DFT results

r²SCAN gives S_As at the As core of the 90° Shockley partial dislocation in GaAs (gallium arsenide) [F-43m, no. 216] (Burgers vector 1/6⟨112⟩, line along ⟨110⟩, glide plane (111), core structure: glide set, with the double-period reconstruction, one defect per 16.0 Å of line) a distance from S to its nearest atom (at the core, charge -1) of 2.32 Å, a Löwdin charge of S (at the core, charge -1) of -0.20 e, a distance of its best site from the core's centre (charge -1) of 0.8 Å and an excess Voronoi volume of its best site in the clean core (charge -1) of 2.9 %.
HSE06-D3(BJ) on r²SCAN+rVV10 geometries predicts that a parallel bilayer of HfS2 on H-MoTe2 midway between AbA BcA and AbA CaB stacking (sites lettered from the bottom, anions in capitals, strained to a common lattice) (remark: not checked against measurements; sensitive to the layer spacing, which this method didn't relax) has an energy relative to AbA BcA stacking of 43.30 meV per unit cell.
rev-vdW-DF2 gives the reaction RuO(PhEt)* → RuO* + PhEt* on Ru(0001) (PhEt: ethylbenzene) (remark: this method missed its lab check; DFT didn't follow the whole path; an earlier saddle may be higher) an activation barrier from the adsorbed reactant of 0.66 eV.
ωB97M-V//ωB97X-D3(BJ) gives the gas-phase dissociative electron attachment e⁻ + SiPh(OMe)2 → SiPh(OMe)⁻ + OCH3 (remark: not checked against measurements) a thermochemical threshold energy at 0 K of 2.60 eV.